Calculated properties

RbLiCrO₄ in No. 159, F substituting for O (F_O) (5-fold site), with 12.5% fluorine
functional: DD-RSH-CAM
remark: doubtful: the run may have ended in a false, metastable or unconverged electronic or spin state
theoretical largest eigenvalue gap in the neighborhood of the Fermi level: 2.704 eV
theoretical E_gap (HOMO-LUMO): 0.000 eV
highest spin moment of any atom: 1.889 μB

Mn₂Fe₃Al₄ in No. 164
functional: PET-OMat-S (machine-learned potential)
mean atomic volume: 12.5 Å³/atom

(010) ordered Mg₀.₄Cd₀.₆S₀.₄Se₀.₆ surface in No. 8, film thickness 6.3 Å
functional: MS-B86bl
remark: doubtful: it includes the strain energy of another functional's geometry
surface energy σ: 0.35 J/m2

CaY3Zr2N6 in C2/m, neutral N vacancy (next to 1 Ca, 3 Y and 2 Zr), 36-atom cell, from the pure elements
functional: PET-OMAD-S (machine-learned potential)
defect formation energy: 4.08 eV

CaAuBi in Cmc21, Ge substituting for Bi, 1 in 8
functional: optPBE-vdW
DOS within ~0.4 eV of E_F: 0.156 states/eV per atom

Si7C in Pm, P substituting for Si (site 5 of 7), 1.79% P
functional: HISS
remark: doubtful: the cell isn't fully relaxed
DOS within ~0.4 eV of E_F: 0.086 states/eV per atom

RuIr₆Ni in No. 123, neutral Ir vacancy (V_Ir) (next to 8 Ir and 4 Ni), 32-atom supercell
functional: HSEsol
DOS within ~0.4 eV of E_F: 0.858 states/eV per atom

Sc₂TiNbGe₂ in No. 115
functional: WC
DOS within ~0.4 eV of E_F: 0.771 states/eV per atom

Nb₃B₂ in No. 127, Ga substituting for B (Ga_B), 1-in-12 replacement
functional: r²SCAN+SOC
DOS within ~0.4 eV of E_F: 0.314 states/eV per atom

CaGe2P2 in R-3m, neutral Ar interstitial, 35-atom cell
functional: HISS
DOS within ~0.4 eV of E_F: 0.074 states/eV per atom

ordered Sn₀.₅Ge₀.₅In₂Se₄ in No. 160, neutral Se vacancy (V_Se) (next to 3 In and 1 Sn), 28-atom supercell
functional: HISS
DOS within ~0.4 eV of E_F: 0.014 states/eV per atom

(001) Rb₂CuCl₂Br₂ surface in No. 64, film thickness 7.1 Å
functional: HSE06
highest spin moment of any atom: 0.584 μB

Hf₃W₃C₄Si₂ in No. 156
functional: r²SCAN+SOC
DOS within ~0.4 eV of E_F: 0.401 states/eV per atom

FeCo₆Ga₅ in No. 65
functional: r2SCAN
remark: doubtful: it includes the strain energy of another functional's geometry
E_form: -0.19 eV per atom

PbB2Se4 in I422, (100) surface, 14.8 Å film
functional: r2SCAN
ionization potential (IP): 5.76 eV

Zn4Hf3SnO12 in P-1
functional: LAK
theoretical E_g: 3.52 eV

gallium vanadate in No. 63, Nb substituting for vanadium (Nb_V), 1-in-6 replacement
functional: r²SCAN+D3(BJ)-ATM
remark: doubtful: it includes the strain energy of another functional's geometry
substitution energy: -0.45 eV

orthorhombic perovskite zinc metagermanate, Ag substituting for Zn (Ag_Zn), 1-in-8 replacement
functional: r2SCAN
substitution energy: 4.06 eV

(001) Sc₂CrC₂ surface in No. 12, film thickness 22.0 Å
functional: r2SCAN
electron work function: 3.24 eV

Hf2NbC3 in I4/mmm, (001) surface, 20.4 Å film
functional: LDA
DOS within ~0.2 eV of E_F: 0.234 states/eV per atom

V2Se3 in Cm, (010) surface, 20.6 Å film
functional: PBEsol
electron work function: 4.75 eV

SrPd₂In in No. 194
functional: HSE12
DOS within ~0.4 eV of E_F: 0.368 states/eV per atom

Ba₇Tl₁₂Zn₂S₁₄ in No. 1, well-separated dopants
functional: PBEsol
theoretical largest eigenvalue gap in the neighborhood of the Fermi level: 1.059 eV
theoretical E_gap (HOMO-LUMO): 1.059 eV

La8Ge5Sb in I-4, neutral Sb-on-Ge antisite (site 2 of 2), 28-atom cell
functional: vdW-DF2
DOS within ~0.4 eV of E_F: 0.735 states/eV per atom